Computed values

In<sub>2</sub>O<sub>3</sub> in the amorphous phase, In atom (bonded to 5 O and 1 H; to 6 O without the defect; 2.44 Å from the defect) at interstitial H (charge -1; as H on metal; nearest metals In at 2.0 Å, In at 2.1 Å, In at 2.4 Å, In at 2.8 Å and In at 3.3 Å) | HSE06 on r²SCAN geometries (remark: such values missed their lab check, which had only other elements; a learned potential made the glass; usually not the lowest form at this charge) | C_Q (e²qQ/h) of ¹¹⁵In 341 MHz
amorphous In-Ga oxide (In:Ga = 2:1), In atom (bonded to 5 O at 2.02 to 2.30 Å), defect-free, quenched sample 4 | LAK on r²SCAN geometries (remark: such values missed their lab check, which had only other elements; a learned potential made the glass) | C_Q (e²qQ/h) of ¹¹⁵In -339 MHz
amorphous In-Ga-O with In:Ga = 1:2, In atom (bonded to 6 O at 2.00 to 2.61 Å), quenched sample no. 7, free of defects | LAK on r²SCAN geometries (remark: such values missed their lab check, which had only other elements; a learned potential made the glass) | C_Q (e²qQ/h) of ¹¹⁵In -351 MHz
amorphous In-Zn oxide (In:Zn = 5:1), In atom (bonded to 6 O at 2.11 to 2.30 Å), defect-free, quenched sample 4 | LAK on r²SCAN geometries (remark: such values missed their lab check, which had only other elements; a learned potential made the glass) | C_Q (e²qQ/h) of ¹¹⁵In 203 MHz
amorphous oxide with a metal composition of In:Ga:Zn = 2:1:2, In atom (neighbours O at 2.06, 2.08, 2.10, 2.15 and 2.26 Å; nearest metal Zn at 3.05 Å; 2.67 Å from the defect) at interstitial H (charge +1; as a hydroxyl; nearest metals Zn at 2.5 Å, In at 2.6 Å, In at 2.7 Å, Zn at 2.9 Å and In at 3.1 Å) | HSE06 on r²SCAN geometries (remark: such values missed their lab check, which had only other elements; a learned potential made the glass) | C_Q (e²qQ/h) of ¹¹⁵In 198 MHz | electric field gradient asymmetry parameter 0.75
amorphous oxide with a metal composition of In:Ga:Zn = 2:1:3, In atom (bonded to 6 O; 3.90 Å from the defect) at an O vacancy holding one H (charge -1; as H on metal; the missing O was bonded to 1 Ga and 3 Zn; nearest metals Ga at 1.8 Å, Zn at 1.9 Å, Zn at 2.5 Å, Zn at 2.9 Å and Zn at 3.3 Å) | LAK on r²SCAN geometries (remark: such values missed their lab check, which had only other elements; a learned potential made the glass; it may ionize in a larger cell; metals trap two of the electrons, and in HSE06 such forms are almost never as stable as charge +1) | C_Q (e²qQ/h) of ¹¹⁵In -347 MHz
amorphous In-Zn-O with In:Zn = 1:1, In atom (bonded to 6 O; 3.95 Å from the defect) at interstitial H (charge -1; as a hydroxyl; nearest metals In at 2.6 Å, Zn at 2.6 Å, In at 2.6 Å, In at 2.9 Å and Zn at 2.9 Å) | LAK on r²SCAN geometries (remark: such values missed their lab check, which had only other elements; a learned potential made the glass; metals trap two of the electrons, and in HSE06 such forms are almost never as stable as charge +1; includes a lasting rearrangement of the glass) | C_Q (e²qQ/h) of ¹¹⁵In 307 MHz
amorphous oxide with a metal composition of In:Ga:Zn = 3:1:1, In atom (bonded to 5 O; 3.76 Å from the defect) at an O vacancy holding one H (charge +1; as H on metal; the missing O was bonded to 2 In, 1 Ga and 1 Zn; nearest metals Ga at 1.7 Å, In at 2.2 Å, In at 2.3 Å, Zn at 2.7 Å and Ga at 3.2 Å) | r2SCAN (remark: such values missed their lab check, which had only other elements; a learned potential made the glass; includes a lasting rearrangement of the glass) | C_Q (e²qQ/h) of ¹¹⁵In 307 MHz | electric field gradient asymmetry parameter 0.81